DFT results

Pb₂AlBiO₆ [Fm3̄m] was studied in r²SCAN, where its formation energy equals -1.6 eV per atom.
BaSrScTiO6 [F-43m] was studied in r²SCAN, where its formation energy equals -3.3 eV per atom.